Formula & Case & Theory & Remark & Result \\
\hline
hydrogen-terminated silicon (110) with one Si-H bond per top-layer atom & etch step (*Si)(*SiH)2SiH + H2(g) → (*Si)(*SiH)SiH2 + *SiH2 (H2 breaking the Si-Si chain bond), cell area 1.25 nm² & transition-state theory on HSE06-D3(BJ)//r2SCAN+rVV10 with a ωB97M-V cluster correction & r2SCAN+rVV10 missed its lab check on barriers & log10 reaction rate (s⁻¹ per free site, from gas, 1 Torr, 25 °C) -47.8; log10 reaction rate (s⁻¹ per free site, from gas, 1 Torr, 250 °C) -25.4; log10 reaction rate (s⁻¹ per free site, from gas, 1 Torr, 600 °C) -13.5 \\
Si(001)-(2×1):H surface, apart from the reacting sites & reaction SiH3CH3(g) → SiH3* + CH3* (dissociative adsorption) at neighbouring atoms of two dimers in one row (bare Ge and bare Ge), 2.36 nm² supercell & transition-state theory on rev-vdW-DF2//r2SCAN+rVV10 & r2SCAN+rVV10 missed its lab check on barriers & base-10 logarithm of the per-site rate (s⁻¹, per free site) of barrier crossing from the gas at 1 Torr and 400 °C -3.7; base-10 logarithm of the per-site rate (s⁻¹, per free site) of barrier crossing from the gas at 1 Torr and 600 °C -2.4; base-10 logarithm of the per-site rate (s⁻¹, per free site) of barrier crossing from the gas at 1 Torr and 800 °C -1.6; base-10 logarithm of the per-site rate (s⁻¹, per free site) of barrier crossing from the gas at 1 Torr and 1000 °C -1.0; lg(k/s⁻¹), adsorbed state → TS, at 400 °C 3.0; lg(k/s⁻¹), adsorbed state → TS, at 600 °C 5.0 \\
OH-covered SiO$_{2}$ (101) surface (α-cristobalite model) with 4.9 (Si-O)3Si-OH groups per nm² & etch step (*CH2)(*O)2SiF + HCl(g) → (*O)2SiClF + *CH3 (HCl breaking the Si-C back bond; CH2 in place of one of the site's O neighbours), 1.63 nm² supercell & transition-state theory on ωB97M-V//r2SCAN+rVV10 with a CCSD(T) cluster correction & r2SCAN+rVV10 missed its lab check on barriers & log10 of the rate per empty site in s⁻¹ for gas-phase reactant at 1 Torr crossing the barrier at 25 °C -34.8; log10 of the rate per empty site in s⁻¹ for gas-phase reactant at 1 Torr crossing the barrier at 250 °C -18.7; log10 of the rate per empty site in s⁻¹ for gas-phase reactant at 1 Torr crossing the barrier at 600 °C -10.1; log10 of the rate coefficient in s⁻¹ for crossing the activation barrier from the adsorbed state, 25 °C -31.5; log10 of the rate coefficient in s⁻¹ for crossing the activation barrier from the adsorbed state, 250 °C -12.7; log10 of the rate coefficient in s⁻¹ for crossing the activation barrier from the adsorbed state, 600 °C -2.7 \\
Ge(111) with one Cl bonded to every outermost Ge atom & etch step H(g) → H (on its neighbour Ge), with none of the surface's bonds parted (the first reaction of H• near the Ge-Ge back bond of (*Ge)3GeCl), 1.25 nm² supercell & transition-state theory on rev-vdW-DF2//r2SCAN+rVV10 & r2SCAN+rVV10 missed its lab check on barriers; a lower path may exist; another bond may react more easily; semilocal DFT tends to lower or remove radicals' barriers; the saddle may be that of another motion & log10 of the rate per empty site in s⁻¹ for gas-phase reactant at 1 Torr crossing the barrier at 25 °C 4.1; log10 of the rate per empty site in s⁻¹ for gas-phase reactant at 1 Torr crossing the barrier at 250 °C 4.6; log10 of the rate per empty site in s⁻¹ for gas-phase reactant at 1 Torr crossing the barrier at 600 °C 4.9 \\